Calculated properties

CuGaCOCl4 (space group P-1) | r2SCAN+rVV10 | density 2.77 g/cm³ | energy above competing phases 75 meV/atom | cohesive energy 3.92 eV/atom
In2ZrN2 (space group P-3m1) | r²SCAN | density 6.60 g/cm³ | cohesive energy 4.71 eV/atom
Rh2CuGa4 (space group R3m) | r²SCAN | density 8.84 g/cm³ | energy above competing phases 34 meV/atom | cohesive energy 4.20 eV/atom | states at Fermi level 0.31 per eV per atom
Rh4Zr3Te4 (space group I-42m) | r²SCAN | density 8.02 g/cm³ | energy above competing phases -92 meV/atom | cohesive energy 5.32 eV/atom
Y4Pt9Al24 (space group Amm2) | r²SCAN | density 7.32 g/cm³ | energy above competing phases 7 meV/atom | cohesive energy 5.15 eV/atom | states at Fermi level 0.16 per eV per atom
SrMg2Ge2 (space group I4/mmm) | r²SCAN | density 4.00 g/cm³ | energy above competing phases -9 meV/atom | cohesive energy 3.12 eV/atom | states at Fermi level 0.23 per eV per atom
LiTmHfSe4 (space group P4_122) | r2SCAN+rVV10 | density 6.34 g/cm³ | energy above competing phases 15 meV/atom
CuGe7V8O32 (space group Cm) | r²SCAN | density 5.36 g/cm³ | energy above competing phases 37 meV/atom | cohesive energy 5.47 eV/atom